DFT results

At the DFT (r2SCAN) level, H at an interstitial site (H_i) in sinoite (disilicon dinitride oxide) (net spin 0 μB at charge +1 and 1 μB at charge 0) (remark: a lower electronic state was found; one charge is never the lowest (negative U); one vibration describes it poorly; from an extrapolated curve; such values missed their lab check) shows a Huang–Rhys S of the final charge state 0 after a vertical transition at the geometry of charge state +1 of 48.
At the DFT (r2SCAN) level, P on the Si site neighboring a vacancy on the O sublattice (PSi–VO) in alpha-quartz silicon dioxide [P3221] (net spin 0 μB at charge +1 and 1 μB at charge 0, in a metastable form at charge 0) (remark: one vibration describes it poorly; from an extrapolated curve; such values missed their lab check) shows a Huang–Rhys S of the final charge state 0 after a vertical transition at the geometry of charge state +1 of 88.
According to hybrid DFT (HSE06), Hg on the Hf site (HgHf) in baddeleyite-type hafnia (net spin 1 μB at charge -3 and 0 μB at charge -4, in a metastable form at charge -4) (remark: one charge is never the lowest (negative U); one vibration describes it poorly; such values missed their lab check) has a Huang–Rhys S of the final charge state -3 after a vertical transition at the geometry of charge state -4 of 120, an effective mode energy in charge state -3, one-dimensional -3/-4 configuration coordinate of 14 meV, a Huang–Rhys S of the final charge state -4 after a vertical transition at the geometry of charge state -3 of 68 and an effective mode energy in charge state -4, one-dimensional -3/-4 configuration coordinate of 18 meV.
According to DFT (r2SCAN), As at an interstitial site (As_i) in silicon (Si) (net spin 0 μB at charge +3 and 1 μB at charge +2) (remark: the same atoms are lower as another defect; it has rearranged away from the named sites; one charge is never the lowest (negative U); one vibration describes it poorly; from an extrapolated curve; such values missed their lab check) has a Huang–Rhys S of the final charge state +3 after a vertical transition at the geometry of charge state +2 of 35.
At the DD-r²SCAN level, a nitrogen–silicon divacancy (VN–VSi) in β-silicon nitride (on the N site with 3 Si neighbours at a mean 1.74 Å, net spin 0 μB at charge -1 and 1 μB at charge -2, in a metastable form at charge -2) (remark: a lower electronic state was found; one charge is never the lowest (negative U); one vibration describes it poorly; such values missed their lab check) shows a Huang–Rhys S of the final charge state -1 after a vertical transition at the geometry of charge state -2 of 27, an effective mode energy in charge state -1, one-dimensional -1/-2 configuration coordinate of 92 meV, a Huang–Rhys S of the final charge state -2 after a vertical transition at the geometry of charge state -1 of 100 and an effective mode energy in charge state -2, one-dimensional -1/-2 configuration coordinate of 31 meV.
At the hybrid DFT (HSE06) level, Ca on the Zr site (CaZr) in m-zirconium dioxide (net spin 0 μB at charge 0 and 1 μB at charge -1) (remark: one charge is never the lowest (negative U); one vibration describes it poorly; from an extrapolated curve; such values missed their lab check) shows a Huang–Rhys S of the final charge state 0 after a vertical transition at the geometry of charge state -1 of 43.
According to hybrid DFT (HSE06), Rh on the Zn site (RhZn) in zinc(II) oxide (ZnO) (net spin 2 μB at charge +1 and 3 μB at charge 0) (remark: a lower electronic state was found; one vibration describes it poorly; such values missed their lab check) has a Huang–Rhys S of the final charge state +1 after a vertical transition at the geometry of charge state 0 of 30, an effective mode energy in charge state +1, one-dimensional +1/0 configuration coordinate of 39 meV and an effective mode energy in charge state 0, one-dimensional +1/0 configuration coordinate of 39 meV.
At the HISS level, interstitial H next to interstitial O in InGaZnO4 [P2/m] (with its cations ordered, net spin 1 μB at charge 0 and 0 μB at charge -1) (remark: one charge is never the lowest (negative U); one vibration describes it poorly; such values missed their lab check) shows a Huang–Rhys S of the final charge state 0 after a vertical transition at the geometry of charge state -1 of 59, an effective mode energy in charge state 0, one-dimensional 0/-1 configuration coordinate of 20 meV, a Huang–Rhys S of the final charge state -1 after a vertical transition at the geometry of charge state 0 of 53 and an effective mode energy in charge state -1, one-dimensional 0/-1 configuration coordinate of 32 meV.
At the DFT (r2SCAN) level, Be on the C site (BeC) in 4H-silicon carbide [P63mc] (on the quasi-cubic site of C, net spin 2 μB at charge +2 and 3 μB at charge +1, in a metastable form at charge +2) (remark: it has rearranged away from the named sites; one charge is never the lowest (negative U); one vibration describes it poorly; such values missed their lab check) shows a Huang–Rhys S of the final charge state +2 after a vertical transition at the geometry of charge state +1 of 15, an effective mode energy in charge state +2, one-dimensional +2/+1 configuration coordinate of 51 meV, a Huang–Rhys S of the final charge state +1 after a vertical transition at the geometry of charge state +2 of 15, an effective mode energy in charge state +1, one-dimensional +2/+1 configuration coordinate of 76 meV and a photoluminescence linewidth at 0 K for recombination of a conduction-band electron with the defect in charge state +2 of 0.29 eV.
According to hybrid DFT (HSE06), a vacancy on the O sublattice neighboring H at an interstitial site (V_O–H_i) in bixbyite indium(III) oxide (net spin 1 μB at charge +2 and 0 μB at charge +1, in a metastable form at charge +2) (remark: one charge is never the lowest (negative U); the pair isn't bound at some charges; one vibration describes it poorly; from an extrapolated curve; such values missed their lab check) has a Huang–Rhys S of the final charge state +2 after a vertical transition at the geometry of charge state +1 of 30 and a Huang–Rhys S of the final charge state +1 after a vertical transition at the geometry of charge state +2 of 27.
At the DFT (r2SCAN) level, Si on N's site in wurtzite AlN [P63mc] (net spin 1 μB at charge +4 and 2 μB at charge +3) (remark: it has rearranged away from the named sites; one charge is never the lowest (negative U); a lower electronic state was found; an unsure charge correction; one vibration describes it poorly; such values missed their lab check) shows a Huang–Rhys S of the final charge state +4 after a vertical transition at the geometry of charge state +3 of 23, an effective mode energy in charge state +4, one-dimensional +4/+3 configuration coordinate of 41 meV, a Huang–Rhys S of the final charge state +3 after a vertical transition at the geometry of charge state +4 of 54, an effective mode energy in charge state +3, one-dimensional +4/+3 configuration coordinate of 34 meV and a photoluminescence linewidth at 0 K for recombination of a conduction-band electron with the defect in charge state +4 of 0.48 eV.
At the DD-r²SCAN level, Ir on the Al site (IrAl) in alpha-aluminum oxide [R-3c] (net spin 2 μB at charge -2 and 1 μB at charge -3) (remark: one charge is never the lowest (negative U); the spin is unsure; one vibration describes it poorly; from an extrapolated curve; such values missed their lab check) shows a Huang–Rhys S of the final charge state -3 after a vertical transition at the geometry of charge state -2 of 88.
At the DFT (r2SCAN) level, P on the O site (PO) in magnesia (MgO) (net spin 0 μB at charge +5 and 1 μB at charge +4) (remark: it has rearranged away from the named sites; one charge is never the lowest (negative U); an unsure charge correction; one vibration describes it poorly; such values missed their lab check) shows a Huang–Rhys S of the final charge state +5 after a vertical transition at the geometry of charge state +4 of 45, an effective mode energy in charge state +5, one-dimensional +5/+4 configuration coordinate of 60 meV, a Huang–Rhys S of the final charge state +4 after a vertical transition at the geometry of charge state +5 of 66 and an effective mode energy in charge state +4, one-dimensional +5/+4 configuration coordinate of 28 meV.